{"compound": "Nb3SiC (130) surface", "space_group": "Cmcm, orthorhombic", "method": "r²SCAN", "remark": "on (130), next to Nb", "r²SCAN barrier height ΔE‡ for dissociating adsorbed NH3 [eV]": 0.99, "NH3 dissociated-state energy with the fragments next to each other (r2SCAN meta-GGA) [eV]": -1.28, "r2SCAN saddle-point energy for NH3 dissociation [eV]": -0.086}